Within GGA-PBEsol, a (112̄0) slab of InAl₄P₄As in R3m (4.0 Å thick) is found to have a CBM depth below vacuum of 3.81 eV.
A (110) slab of MgZrN₂ in I4₁/amd (14.1 Å thick) was studied in r2SCAN+rVV10, where its CBM depth below vacuum equals 2.86 eV.
A (112̄0) slab of Cs₃F₂Cl in P3̄m1 (11.0 Å thick) was studied in HSE, where its CBM depth below vacuum equals 0.83 eV.
Within N12, the (001) surface of Li2GeF6 in P42/mnm (8.8 Å film) is found to have a CBM depth below vacuum of 2.06 eV.
Within GGA-PBEsol, the (100) surface of TlHF2 in I4/mcm (5.9 Å film) is found to have a CBM depth below vacuum of 3.37 eV.
Within HSE, a (010) slab of Ca₂GaGeAs in P2₁/m (4.1 Å thick) is found to have a CBM depth below vacuum of 2.19 eV.
A sheet of CaSb2F12 was studied in SOGGA, where its CBM depth below vacuum equals 5.53 eV.
Within HISS, a (110) slab of CsRbBr₂F₂ in I4mm (11.8 Å thick) is found to have a CBM depth below vacuum of 2.51 eV.
Within GGA-PBEsol, the (100) surface of MgAg2GeO4 in I-4 (5.0 Å film) is found to have a CBM depth below vacuum of 4.46 eV.
A (100) slab of copper germanium selenide (Cu₂GeSe₃) in Cmc2₁ (11.7 Å thick) was studied in HSE, where its CBM depth below vacuum equals 4.01 eV.
Within LDA, an atomically thin sheet of CaPb₂Br₆ in C2/m (2L) is found to have a CBM depth below vacuum of 4.05 eV.
The (010) surface of CuGeSiP3 in Cm (3.7 Å film) was studied in HSE, where its CBM depth below vacuum equals 4.22 eV.